BaSb2O6 (P-31m), on the lattice of SrSb2O6 / DFT-PBE / minimum optical phonon frequency ω_min at the Γ point (imaginary modes negative) 105.0 cm⁻¹ / average electronic part of the relative permittivity 3.546 / directionally averaged long-wavelength refractive index 1.883 / optical anisotropy Δn (ne − no) -0.154
Si2CGe (P3m1) / PET-OMat-S (machine-learned potential) / minimum optical phonon frequency ω_min at the Γ point (imaginary modes negative) 133.7 cm⁻¹
MgAgAs-type SnAuSc, +1.5% uniaxial strain along [001] / DFT-PBE / minimum optical phonon frequency ω_min at the Γ point (imaginary modes negative) 142.5 cm⁻¹
CdZn2Te3 (P3m1), +2% uniaxial strain along [1-100] / DFT-r2SCAN / minimum optical phonon frequency ω_min at the Γ point (imaginary modes negative) 31.29 cm⁻¹
ordered Ga0.75Al0.25As (Pmm2), -2% biaxial strain in the (100) plane / DFT-PBEsol / minimum optical phonon frequency ω_min at the Γ point (imaginary modes negative) 69.64 cm⁻¹
PbSiGe2 (P-4m2) / optB88-vdW / minimum optical phonon frequency ω_min at the Γ point (imaginary modes negative) 48.27 cm⁻¹
Ga3PAs2 (P3m1) / DFT (LDA) / minimum optical phonon frequency ω_min at the Γ point (imaginary modes negative) 56.38 cm⁻¹
Mg14SiPb (Amm2) / SevenNet-l3i5 (machine-learned potential) / minimum optical phonon frequency ω_min at the Γ point (imaginary modes negative) 36.72 cm⁻¹
LiPtIn2 (Fm-3m) / DFT-PBEsol / minimum optical phonon frequency ω_min at the Γ point (imaginary modes negative) 113.8 cm⁻¹
PbHfSr2O6 (Fm-3m) / revPBE / minimum optical phonon frequency ω_min at the Γ point (imaginary modes negative) -173.6 cm⁻¹
CuAu-ordered GaSb0.5As0.5, +1.6% biaxial strain in the (110) plane / DFT (LDA) / minimum optical phonon frequency ω_min at the Γ point (imaginary modes negative) 62.70 cm⁻¹
wurtzite AlN (P63mc), +3.6% uniaxial strain along [11-20] / DFT-PBE / minimum optical phonon frequency ω_min at the Γ point (imaginary modes negative) 236.5 cm⁻¹ / average electronic part of the relative permittivity 4.592 / directionally averaged long-wavelength refractive index 2.143 [expt.: unstrained AlN (P63mc): electronic permittivity = 4.6; unstrained AlN (wurtzite, P63mc): refractive index = 2.15 (300 K, infrared)]
PbPtBa (P-6m2) / DFT-PBE / minimum optical phonon frequency ω_min at the Γ point (imaginary modes negative) 48.30 cm⁻¹
GaAgSSe, freestanding sheet / DFT-PBE / minimum optical phonon frequency ω_min at the Γ point (imaginary modes negative) 22.34 cm⁻¹
cubic Li2S / DFT (LDA) / minimum optical phonon frequency ω_min at the Γ point (imaginary modes negative) 354.7 cm⁻¹ / average electronic part of the relative permittivity 4.016
half-Heusler TiNiSn (F-43m), +0.75% biaxial strain in the (001) plane / SevenNet-0+D3(BJ) (machine-learned potential) / minimum optical phonon frequency ω_min at the Γ point (imaginary modes negative) 174.5 cm⁻¹
TlSe-type InTlS2 (I4/mcm) / DFT (LDA) / minimum optical phonon frequency ω_min at the Γ point (imaginary modes negative) 21.58 cm⁻¹
Cu5FBr4 (I4/mmm) / GFN1-xTB (tight binding) / minimum optical phonon frequency ω_min at the Γ point (imaginary modes negative) -31.24 cm⁻¹
TiCoAl2 (R-3m) / PET-OMat-S (machine-learned potential) / minimum optical phonon frequency ω_min at the Γ point (imaginary modes negative) 90.48 cm⁻¹
NbP (P-6m2), +1% biaxial strain in the (0001) plane / PET-OMAD-S (machine-learned potential) / minimum optical phonon frequency ω_min at the Γ point (imaginary modes negative) 355.3 cm⁻¹
WC-type NbN, at 2.5 GPa / DFT-PBE / minimum optical phonon frequency ω_min at the Γ point (imaginary modes negative) 512.3 cm⁻¹
ordered AlAs0.5Sb0.5 (R3m) / DFT-r2SCAN / minimum optical phonon frequency ω_min at the Γ point (imaginary modes negative) 64.65 cm⁻¹
ferruccite (NaBF4) (Cmcm), +2% biaxial strain in the (001) plane, other dimensions held / DFT-PBE / minimum optical phonon frequency ω_min at the Γ point (imaginary modes negative) 37.73 cm⁻¹ / average electronic part of the relative permittivity 1.724 / directionally averaged long-wavelength refractive index 1.313 [expt.: unstrained NaBF4 (orthorhombic, Cmcm): refractive index = 1.3012 (at 589 nm, middle principal value)]
MgGeO3 (R32) / DFT-PBE / minimum optical phonon frequency ω_min at the Γ point (imaginary modes negative) 201.3 cm⁻¹ / average electronic part of the relative permittivity 3.867 / directionally averaged long-wavelength refractive index 1.966 / optical anisotropy Δn (ne − no) 0.043 [expt.: MgGeO3 (phase not stated): refractive index = 1.741 (at 589 nm, least principal value)]
zincochromite (Cr2ZnO4) / rigid-ion Morse (force field) (remark: not the ground state) / minimum optical phonon frequency ω_min at the Γ point (imaginary modes negative) 161.2 cm⁻¹
zinc-blende BP (F-43m), +2.25% biaxial strain in the (001) plane / PET-OMat-S (machine-learned potential) / minimum optical phonon frequency ω_min at the Γ point (imaginary modes negative) 771.7 cm⁻¹
SnCoLa2O6 (P4/mmm) / PET-OMat-S (machine-learned potential) / minimum optical phonon frequency ω_min at the Γ point (imaginary modes negative) -99.04 cm⁻¹
zinc-blende ZnTe, +3% biaxial strain in the (001) plane / MACE-MPA-0 (machine-learned potential) / minimum optical phonon frequency ω_min at the Γ point (imaginary modes negative) 154.0 cm⁻¹
GeTi2O6 (C222) / rigid-ion Morse (force field) / minimum optical phonon frequency ω_min at the Γ point (imaginary modes negative) 13.39 cm⁻¹
InSbS3, freestanding sheet / MACE-MPA-0 (machine-learned potential) / minimum optical phonon frequency ω_min at the Γ point (imaginary modes negative) 31.31 cm⁻¹
SiPbN2F2 (Cmmm) / DFT (LDA) (remark: doubtful) / minimum optical phonon frequency ω_min at the Γ point (imaginary modes negative) -139.6 cm⁻¹
PbAlS2F (P4/mmm), +6.75% shear strain between [001] and [100] / DFT-PBEsol (remark: doubtful) / minimum optical phonon frequency ω_min at the Γ point (imaginary modes negative) -58.23 cm⁻¹